fluorinated monoclinic HfO2(001), with 7.6 bridging F per nm², surface Hf atom (bonded to 4 O and 2 F, and to Cl of the adsorbate; 1.1 Å below the adsorbate-free surface's top heavy atom) beside reacted SiCl4 (split into Cl3Si (on Hf and O) and Cl (on Hf)), coverage 0.95 per nm²
functional: r2SCAN on r2SCAN+rVV10 geometries
remark: one of several forms of this termination; the surface is metastable, as it has a lower form; other products may be lower
ground-state Bader charge of Hf: 2.64 e
Bader charge on Hf in the core-hole state, including the charge of the hole: 2.80 e